Q: What does PBEsol give for a 5-atom Sb cluster on bare Ti-terminated TiN(111) (most stable isomer not lying flat on the surface) (remark: the slab's magnetism may be an artefact; the heaped form may be barely stable, or a saddle)?
A: The shortest Sb-Sb internuclear distance in the cluster is 2.73 angstrom, the distance to the nearest surface Ti atom is 2.63 angstrom, the cluster net charge from Bader analysis is -2.33 e, the cluster-projected net spin moment, Hirshfeld scheme is 0.0 μB and the cluster–support adhesion energy, E_adh (gas-phase cluster fixed in the adsorbed geometry as reference, positive for binding) is 11.86 eV.